Computed values

Formula, System, Method, Remark, Result
"4H-SiC(0001), with one OH on each top Si atom", "ordered monolayer of the aminosilane C8H21NSi (O-H* + R-SiMe2(NMe2) → O-SiMe2R* + HNMe2, R = butyl), 2.44 molecules per nm², 1 per cell", rev-vdW-DF2, "this kind of calculation missed its lab check; on the hexagonally stacked one of this polytype's two terraces; such changes were mostly too negative; the uncoated slab has two close forms, which differ in work function", "ΔΦ (vacuum level shift, no band bending) -0.26 eV"
bare RuO2(110), "ordered monolayer of the amine C6H7N (R-NH2 → RNH2*, R = phenyl), 3.4 molecules per nm², 2 per cell", rev-vdW-DF2, "this kind of calculation missed its lab check; r2SCAN+rVV10's magnetism here may be an artefact; such changes were mostly too negative; without spin, though the layer may be magnetic", work-function modification Δϕ due to the coating -1.77 eV
bare Cu(100), "ordered monolayer of the phosphonic acid C6H6F9O3P (R-PO(OH)2 → RPO3H* + ½ H2, R = 1H,1H,2H,2H-perfluorohexyl), 2.25 molecules per nm², 1 per cell", r2SCAN+rVV10 on rev-vdW-DF2 geometries, this kind of calculation missed its lab check; such changes were mostly too negative, work-function modification Δϕ due to the coating -0.77 eV
(111) face of bare aluminum, "ordered monolayer of the phosphonic acid C2H7O3P (R-PO(OH)2 → RPO3H* + ½ H2, R = ethyl), 4.84 molecules per nm², 1 per cell", rev-vdW-DF2, this kind of calculation missed its lab check; such changes were mostly too negative; a thicker slab binds a little more weakly, work-function modification Δϕ due to the coating -2.14 eV
uncovered (110) surface of TiO2 with the rutile structure, "ordered monolayer of the carboxylic acid C7HF5O2 (R-COOH → RCOO* + H*, R = pentafluorophenyl, H* on a surface anion), 2.09 molecules per nm², 2 per cell", rev-vdW-DF2, this kind of calculation missed its lab check; sensitive to the slab's thickness; such changes were mostly too negative, "ΔΦ (vacuum level shift, no band bending) -0.57 eV"
(111) face of bare silver, "ordered monolayer of the sulfonic acid C8H18O3S (R-SO3H → RSO3* + ½ H2, R = octyl), 3.97 molecules per nm², 2 per cell", BEEF-vdW on rev-vdW-DF2 geometries, this kind of calculation missed its lab check; such changes were mostly too negative, work-function modification Δϕ due to the coating -0.81 eV
bare Nb(110), "ordered monolayer of the thiol C10H5F17S (R-SH → RS* + ½ H2, R = 1H,1H,2H,2H-perfluorodecyl), 2.61 molecules per nm², 1 per cell", BEEF-vdW on rev-vdW-DF2 geometries, this kind of calculation missed its lab check; such changes were mostly too negative, work-function modification Δϕ due to the coating -0.83 eV
bare TiN(100), "ordered monolayer of the phosphonic acid C18H39O3P (R-PO(OH)2 → RPO3H* + ½ H2, R = octadecyl), 4.48 molecules per nm², 2 per cell", optB88-vdW on rev-vdW-DF2 geometries, this kind of calculation missed its lab check; such changes were mostly too negative; noisy by about 0.05 eV, work-function modification Δϕ due to the coating 0.42 eV